Simulation summary

r²SCAN+rVV10 run on originally adsorbate-free diamond(100) with rows of non-buckled dimers in 2×1 order, with 4.0 F nm⁻² added by adsorption, 1.01 nm² slab cell (remark: from a provisional projection; r2SCAN+rVV10's magnetism here may be an artefact) finished: mean ICOHP for F-C pairs where the added F binds to 1 C = -12.45 eV, mean ICOBI per F–C bond, added F with 1 C neighbours = 0.90